First-principles data

Calculations on the (11-20) surface of lithium thallium chromium fluoride LiTl2CrF6 (R-3m) with r²SCAN yield a specific surface energy of 0.3 J/m^2. With HSE06, we obtain for Hg5CdS6 (C2) a theoretical smallest direct gap of 2.52 eV, a crystallographic density D_x of 6.94 g/cm3 and a ΔE vs. competing phases of 21 meV atom⁻¹. Calculations on the potassium actinium telluride KAcTe2 (Fd-3m) with r2SCAN+rVV10 yield a crystallographic density D_x of 5.34 g/cm3, a ΔE vs. competing phases of -105 meV atom⁻¹ and an E_coh of 4.20 eV per atom. With AMSET without the carriers' screening of phonons (r2SCAN's bands fitted to HSE06's, with spin-orbit coupling), we obtain for Ba3MgTe2S3 (P-62m) (temperature: 600, bands: hse06, carriers: electrons, doping: 19) an AMSET-calculated electron mobility μ_e at 600 K of 35 cm2/V·s, an electron mobility μ_e at 600 K along the second-highest-mobility axis (AMSET) of 0.0 cm2/V·s, a relative contribution of polar optical phonons to electron scattering in the pure crystal at 600 K of 74 %, an intrinsic electron–polar-phonon scattering rate at 600 K of 235.2 per ps, an AMSET-calculated mobility at 600 K for an electron concentration of 10¹⁹ cm⁻³ of 31 cm2/V·s and a σ (AMSET, n_e = 10¹⁹ cm⁻³, T = 600 K) of 49 S/cm. With r2SCAN, Reuss's bound at 300 K, we obtain for orthorhombic CaGe2O5 a bulk modulus in the Reuss approximation at T = 300 K from the r2SCAN meta-GGA of 155.6 GPa. Calculations on Mg10N (P-3m1) with r²SCAN yield a crystallographic density D_x of 1.88 g/cm3, a ΔE vs. competing phases of 69 meV atom⁻¹, an E_coh of 2.13 eV per atom and a density of states at the Fermi level of 0.35 per eV per atom. With r²SCAN, we obtain for the scandium gallium nitride ScGaN2 (Pna21) a shear modulus of elasticity of 60 GPa and a Young's modulus E of 160 GPa. Calculations on Fe2O(PO4) (C2/c) with r2SCAN+U yield a compression modulus of 166 GPa. With r²SCAN, we obtain for the titanium copper hydride TiCu2H3 (P4/nmm) a volume of 8 Å^3/atom. With r2SCAN+rVV10, we obtain for the barium strontium silicide BaSrSi (F-43m) a compression modulus of 27 GPa. With linear response in r2SCAN, we obtain for Nb3As2Te2 (R3m) a λ of 0.60. Calculations on wurtzite beryllium telluride with DD-RSH-CAM with spin-orbit coupling yield a theoretical DD-RSH-CAM minimum direct gap minus fundamental gap of 0.65 eV.